Crystal & Space group & System & Theory & Average electron effective mass [m0] \\
\hline
monoclinic HfO2 (hafnia) & C2/m, monoclinic & - & SCAN & 2.37 \\
rhombohedral NaBiHf2O6 & R3, rhombohedral & fixed NaBiTi2O6 cell & DFT (PBEsol) & 0.53 \\